## TiTaRu4Al2 (P4/mmm)
LAK results
energy of formation: -0.90 eV per atom